Computed values

tantalum monohydride (space group No. 119); r2SCAN; ρ_calc 14.78 g cm⁻³; decomposition energy ΔEd (compound minus competing phases) 12 meV per atom; E_coh per atom 5.34 eV/atom; D(EF) 0.20 per eV per atom [experiment: TaH (phase not stated): density 15.1 g/cm³ (given as specific gravity)]
KTeO₂F (space group No. 8); r2SCAN; ρ_calc 3.78 g cm⁻³; decomposition energy ΔEd (compound minus competing phases) 119 meV per atom; E_coh per atom 3.65 eV/atom
tetragonal AISe; r²SCAN+rVV10; ρ_calc 5.72 g cm⁻³; decomposition energy ΔEd (compound minus competing phases) -18 meV per atom; E_coh per atom 3.30 eV/atom [experiment: density 5.81 g/cm³ (chalcopyrite, X-ray), cohesive energy 3.122 eV per atom (mass spectrometry)]
magnesium molybdenum nitride MgMoN₂ (space group No. 194); r2SCAN; ρ_calc 6.38 g cm⁻³; E_coh per atom 5.30 eV/atom
sodium zirconium nitride NaZr₂N₃ (space group No. 12); r2SCAN; ρ_calc 5.53 g cm⁻³; E_coh per atom 6.02 eV/atom
ZrGe2TeF6 (space group Amm2); r²SCAN+D4; ρ_calc 4.24 g cm⁻³; decomposition energy ΔEd (compound minus competing phases) 159 meV per atom
CdNiO2 (space group Fd-3m); r²SCAN+U; ρ_calc 7.66 g cm⁻³; decomposition energy ΔEd (compound minus competing phases) 68 meV per atom
aluminum molybdenum oxide AlMoO₄ (space group No. 12); r²SCAN+D4; ρ_calc 5.29 g cm⁻³; decomposition energy ΔEd (compound minus competing phases) -9 meV per atom
Ca-Ag compound CaAg (space group No. 63); r2SCAN; ρ_calc 4.58 g cm⁻³; decomposition energy ΔEd (compound minus competing phases) -31 meV per atom; E_coh per atom 2.78 eV/atom; D(EF) 0.62 per eV per atom
ScBr₃(ClO₂)₂ (space group No. 5); r2SCAN; ρ_calc 2.88 g cm⁻³; decomposition energy ΔEd (compound minus competing phases) 282 meV per atom; E_coh per atom 2.92 eV/atom
Ba-Pd-Cd compound BaPd₂Cd₂ (space group No. 139); r2SCAN; ρ_calc 7.94 g cm⁻³; decomposition energy ΔEd (compound minus competing phases) 25 meV per atom; E_coh per atom 2.98 eV/atom; D(EF) 0.34 per eV per atom
Pt-Cd-Zn compound Pt₃Cd₂Zn (space group No. 123); r2SCAN; ρ_calc 15.11 g cm⁻³; decomposition energy ΔEd (compound minus competing phases) 0 meV per atom; E_coh per atom 3.91 eV/atom; D(EF) 0.228 per eV per atom
CuNbO3F (space group P-1); r2SCAN; ρ_calc 4.95 g cm⁻³; E_coh per atom 5.58 eV/atom
lithium tetrachlorogallate (space group No. 82); r²SCAN+rVV10; ρ_calc 2.43 g cm⁻³; decomposition energy ΔEd (compound minus competing phases) 7 meV per atom; E_coh per atom 3.31 eV/atom
In-Pb-Sn compound InPb₂Sn (space group No. 123); r2SCAN; ρ_calc 9.20 g cm⁻³; decomposition energy ΔEd (compound minus competing phases) 76 meV per atom; E_coh per atom 2.75 eV/atom; D(EF) 0.53 per eV per atom
Li-Hg-Zn compound Li₂HgZn (space group No. 216); r²SCAN+rVV10; ρ_calc 7.39 g cm⁻³; decomposition energy ΔEd (compound minus competing phases) -3 meV per atom; E_coh per atom 1.71 eV/atom; D(EF) 0.28 per eV per atom